Simulation summary

formula; space group; theory; density of states N(E) averaged over approximately EF ± 0.2 eV [states/eV per atom]
InSn; P63/mmc; revPBE; 0.524